formula & space group & theory & mean radius of the first coordination shell around the lithium site [Å] \\
\hline
Li2CO3 & C2/m & PBEsol & 2.491 \\